Calculations on the (001) tetragonal TiTa3Hg surface (space group P4/nmm, No. 129) with r²SCAN yield a surface energy per unit area of 0.89 J m⁻².